- solid Zr(C5H5)(NMe2)2Cl, molecular crystal, space group P21/c, 4 formula units per primitive cell, hypothetical packing copied from the Ti analogue: rev-vdW-DF2 dens. 1.537 g/cm^3, unit cell dimension along the unique axis 11.127 angstrom
- amorphous SiO2 with 4.1 OH/nm², band of the O-H stretch of hydrogen-bonded OH bonded to Si (the 3rd highest in wavenumber of 3 such; one mode per cell) at the reacting site before the step O-H* + HfCl4 → O-HfCl3* + HCl, 1.5 nm² cell: r2SCAN+rVV10 (remark: such values missed their lab check in r2SCAN+rVV10; one small patch, and a learned potential made the glass) harmonic normal-mode frequency 3515 1/cm, harmonic frequency of the deuterated isotopologue (D replacing H) 2565 1/cm
- the sublimation Zn(C4H7O2)2(s) → Zn(C4H7O2)2(g) (C4H7O2 has SMILES CC(C)C(=O)[O-]), chain structure, space group P21, 4 formula units per primitive cell: r2SCAN+rVV10//rev-vdW-DF2 (remark: the same calculation in rev-vdW-DF2 missed its lab check on differences between like compounds; the volume may be wrong, to judge by measurements) vibrationless sublimation energy Δ_subE at 0 K 207.4 kJ mol⁻¹, ΔH_sub(298 K) estimated as ΔE_static − 2RT 202.4 kJ mol⁻¹
- a-InGaZnO4 (low density, 5.53 g/cc), Ga atom (bonded to 4 O at 1.83 to 1.96 Å), defect-free, quenched sample 8: HSE06 on r2SCAN geometries (remark: such values missed their lab check; a learned potential made the glass) C_Q(⁷¹Ga) 23.3 MHz
- hydroxylated monoclinic HfO2(-111) surface (2.3 terminal OH/nm², 2.3 bridging OH/nm²), C atom (in C6H15HfN2; bonded to 3 H and N; one of 2 alike) of the adsorbed product of the step O-Hf(NEtMe)3* → O-Hf(NEtMe)(NMeCHMe)* + HNEtMe (earlier: Hf(NEtMe)4 binds at O-H and loses NEtMe as HNEtMe), coverage 0.76 per nm²: PBEsol ΔSCF on r2SCAN+rVV10 geometries (remark: its lab check passed, but had no case like this; the product may have lower forms) C 1s core ionization energy (relative to the vacuum level of the surface with no adsorbate, calibrated using one experimental peak) 290.49 eV
- clean (111) surface of copper, inhibitor layer of acetone (bound by acetone → C3H5O* + ½ H2), 1.48 nm² cell: RPBE//r2SCAN+rVV10 (remark: r2SCAN+rVV10 missed its lab check on layers' densities and losses; the full layer is unfavourable at 200 °C and 100 Pa) saturation packing density, limited by available sites or by a loss of over 0.5 eV in energy gain relative to the first molecule 4.7 molecules per nm²
- the reaction Mo(CH3C(CH2)(CH3)N)((CH3)3CN)* → Mo((CH3)3CN)* + CH3C(CH2)(CH3)N* on Mo(321): rev-vdW-DF2 (remark: this method puts whole depositions too far uphill) reaction energy with each species adsorbed separately 0.29 eV
- Si, point defect Nb_i, charge +2, spin 3/2, about Td symmetry, nucleus: Si with 4 Si at 2.34 to 2.36 Å, 4.83 Å from the atom with the most spin, mean of 4 alike: DD-PBE0 on HSE06 geometries (remark: sensitive to the k-mesh; rough, as it's sensitive to the k-mesh; the isotropic part lacks core polarization) isotropic hyperfine constant a(²⁹Si) -7.27 MHz, anisotropic part b of the silicon-29 hyperfine interaction (where A∥ = a + 2b) -1.42 MHz